* wurtzite AlN, Si–Li defect pair (Si(Al)–Li(Al)), charge -1, C1 symmetry: DFT (r2SCAN) length of the shortest Si–N bond at the defect center 1.707 Å, total spin moment m_spin 0 μB